Cu3SbTe4 (I-42m), (110) surface
functional: r2SCAN
surface energy per unit area: 0.30 J m⁻²

(130)-oriented MgZn2Te3 surface (Imm2)
functional: r2SCAN
surface energy per unit area: 0.45 J m⁻²